Simulation summary

Within PET-MAD-S 1.6 (machine-learned potential), CdBe$_4$Te$_5$ (I$\bar{4}$m2, no. 119) is found to have a C$_{44}$ of 39.55 GPa, a VRH Poisson's ratio of 0.244, a longitudinal sound speed in the polycrystalline material of 4.223 km/s, a S-wave velocity of the polycrystalline material of 2.457 km/s and a Debye temperature (elastic) of 278.1 K.

Within PET-OMat-S+D3(BJ) (machine-learned potential), VSbO$_5$ (P4/nmm, no. 129) is found to have a C$_{44}$ of 33.65 GPa and a VRH Poisson's ratio of 0.264.

TiPtGe (P6$_3$/mmc, no. 194) was studied in PET-OMAD-S (machine-learned potential), where its C$_{44}$ equals 51.75 GPa, its VRH Poisson's ratio equals 0.347, its longitudinal sound speed in the polycrystalline material equals 4.664 km/s, its S-wave velocity of the polycrystalline material equals 2.260 km/s and its Debye temperature (elastic) equals 306.4 K.

Within PBEsol, NaAgPbCdCl$_6$ (R3, no. 146) is found to have a C$_{44}$ of 10.44 GPa, a maximum zone-centre vibrational frequency of the computational cell of 244.5 1/cm, an energy of mixing ΔE$_{mix}$ (reference states: Na$_2$PbCdCl$_6$ and Ag$_2$PbCdCl$_6$, both in space group R3) of 0.561 meV atom⁻¹, a VRH Poisson's ratio of 0.387, a longitudinal sound speed in the polycrystalline material of 3.258 km/s and a S-wave velocity of the polycrystalline material of 1.399 km/s.

Within HSE12, ZrCu2Sn (Fm-3m) is found to have a C$_{44}$ of 49.61 GPa, a VRH Poisson's ratio of 0.363, a longitudinal sound speed in the polycrystalline material of 4.553 km/s, a S-wave velocity of the polycrystalline material of 2.110 km/s and a Debye temperature (elastic) of 278.0 K.

Within PBEsol, Cd$_5$HgSTe$_5$ (P3m1, no. 156) is found to have a C$_{44}$ of 11.57 GPa, a VRH Poisson's ratio of 0.358, a longitudinal sound speed in the polycrystalline material of 3.160 km/s, a S-wave velocity of the polycrystalline material of 1.485 km/s and a Debye temperature (elastic) of 155.8 K.

Within MACE-MPA-0 (machine-learned potential), Ba$_3$SnS$_4$O (R3m, no. 160) is found to have a C$_{44}$ of 13.76 GPa, a VRH Poisson's ratio of 0.373, a longitudinal sound speed in the polycrystalline material of 3.737 km/s, a S-wave velocity of the polycrystalline material of 1.681 km/s and a Debye temperature (elastic) of 179.8 K.

Sr4CdS5 (I4/mmm) was studied in SevenNet-l3i5+D3(BJ) (machine-learned potential), where its C$_{44}$ equals 21.09 GPa, its VRH Poisson's ratio equals 0.275, its longitudinal sound speed in the polycrystalline material equals 4.832 km/s, its S-wave velocity of the polycrystalline material equals 2.693 km/s and its Debye temperature (elastic) equals 302.7 K.

chalcopyrite AuInTe$_2$ was studied in PBEsol, where its C$_{44}$ equals 22.92 GPa, its VRH Poisson's ratio equals 0.356, its longitudinal sound speed in the polycrystalline material equals 3.155 km/s, its S-wave velocity of the polycrystalline material equals 1.494 km/s and its Debye temperature (elastic) equals 156.6 K.

CuCoP (P4/nmm, no. 129) was studied in PET-OMat-S (machine-learned potential) (remark: doubtful: the cell is unstable against strain in DFT), where its C$_{44}$ equals 8.09 GPa and its VRH Poisson's ratio equals 0.411.

Cd$_4$Hg$_2$SSe$_5$ (P3m1, no. 156) was studied in PBEsol, where its C$_{44}$ equals 12.55 GPa, its VRH Poisson's ratio equals 0.373, its longitudinal sound speed in the polycrystalline material equals 3.368 km/s, its S-wave velocity of the polycrystalline material equals 1.516 km/s and its Debye temperature (elastic) equals 168.0 K.

Within PET-OMat-S (machine-learned potential), Sc$_2$VZnN (P4/mmm, no. 123) is found to have a C$_{44}$ of 75.40 GPa, a VRH Poisson's ratio of 0.236, a longitudinal sound speed in the polycrystalline material of 6.884 km/s, a S-wave velocity of the polycrystalline material of 4.044 km/s and a Debye temperature (elastic) of 535.2 K.

TaW$_2$N$_3$ (R32, no. 155) was studied in PET-OMAD-S (machine-learned potential), where its C$_{44}$ equals 138.0 GPa, its VRH Poisson's ratio equals 0.305, its longitudinal sound speed in the polycrystalline material equals 5.935 km/s, its S-wave velocity of the polycrystalline material equals 3.143 km/s and its Debye temperature (elastic) equals 480.9 K.

Within MACE-MPA-0 (machine-learned potential), YAgOS (R-3m) is found to have a C$_{44}$ of 49.49 GPa, a VRH Poisson's ratio of 0.307, a longitudinal sound speed in the polycrystalline material of 4.733 km/s, a S-wave velocity of the polycrystalline material of 2.497 km/s and a Debye temperature (elastic) of 318.2 K.

Ba$_2$ZrTiN$_4$ (I$\bar{4}$, no. 82) was studied in PET-OMAD-S (machine-learned potential), where its C$_{44}$ equals 29.27 GPa, its VRH Poisson's ratio equals 0.378, its longitudinal sound speed in the polycrystalline material equals 4.554 km/s, its S-wave velocity of the polycrystalline material equals 2.015 km/s and its Debye temperature (elastic) equals 258.9 K.

Within PET-OMat-S (machine-learned potential), AgZr6Al (P4/mmm) is found to have a C$_{44}$ of 47.95 GPa, a VRH Poisson's ratio of 0.307, a longitudinal sound speed in the polycrystalline material of 4.641 km/s, a S-wave velocity of the polycrystalline material of 2.448 km/s and a Debye temperature (elastic) of 294.3 K.

TiTa$_2$Ir (P4$_2$/mmc, no. 131) was studied in PET-OMat-S (machine-learned potential), where its C$_{44}$ equals 61.86 GPa, its VRH Poisson's ratio equals 0.326, its longitudinal sound speed in the polycrystalline material equals 4.683 km/s, its S-wave velocity of the polycrystalline material equals 2.380 km/s and its Debye temperature (elastic) equals 309.9 K.

MgTl$_2$S$_4$ (R$\bar{3}$m, no. 166) was studied in rVV10, where its C$_{44}$ equals 9.14 GPa and its VRH Poisson's ratio equals 0.333.

Within PET-MAD-S 1.6 (machine-learned potential), Ti$_2$VC$_2$Si (P3m1, no. 156) is found to have a C$_{44}$ of 161.0 GPa, a VRH Poisson's ratio of 0.218, a longitudinal sound speed in the polycrystalline material of 8.584 km/s, a S-wave velocity of the polycrystalline material of 5.153 km/s and a Debye temperature (elastic) of 751.5 K.

Within PET-OMAD-S (machine-learned potential), SrScGa (P4/nmm, no. 129) is found to have a C$_{44}$ of 15.15 GPa, a VRH Poisson's ratio of 0.276, a longitudinal sound speed in the polycrystalline material of 3.967 km/s, a S-wave velocity of the polycrystalline material of 2.206 km/s and a Debye temperature (elastic) of 242.0 K.

Within PET-OMat-S+D3(BJ) (machine-learned potential), BeMgSn$_2$As$_4$ (I$\bar{4}$, no. 82) is found to have a C$_{44}$ of 37.53 GPa, a VRH Poisson's ratio of 0.290, a longitudinal sound speed in the polycrystalline material of 4.440 km/s, a S-wave velocity of the polycrystalline material of 2.416 km/s and a Debye temperature (elastic) of 276.3 K.

GaB2NAs2 (P3m1) was studied in PBEsol, where its C$_{44}$ equals 88.10 GPa, its VRH Poisson's ratio equals 0.193, its longitudinal sound speed in the polycrystalline material equals 7.300 km/s, its S-wave velocity of the polycrystalline material equals 4.502 km/s and its Debye temperature (elastic) equals 627.9 K.

BaCoAsO$_6$ (P312, no. 149) was studied in SOGGA, where its C$_{44}$ equals 38.05 GPa, its largest atomic spin magnetic moment equals 1.179 Bohr magnetons, its VRH Poisson's ratio equals 0.321, its longitudinal sound speed in the polycrystalline material equals 5.762 km/s, its S-wave velocity of the polycrystalline material equals 2.961 km/s and its Debye temperature (elastic) equals 417.5 K.

In3GaB2As6 (P3m1) was studied in PBEsol, where its C$_{44}$ equals 29.24 GPa, its VRH Poisson's ratio equals 0.294, its empirically estimated Vickers hardness equals 4.991 GPa, its longitudinal sound speed in the polycrystalline material equals 4.523 km/s, its S-wave velocity of the polycrystalline material equals 2.444 km/s and its Debye temperature (elastic) equals 289.2 K.